DFT results

With DFT (PBEsol), we obtain for ScTi2LaO6 [Cm] an E_form of -3.10 eV/atom.
With GFN1-xTB (tight binding), we obtain for GeSi2N4 [Pm] (ε_biax = +2% in the (001) plane) a calculated E_gap of 3.76 eV.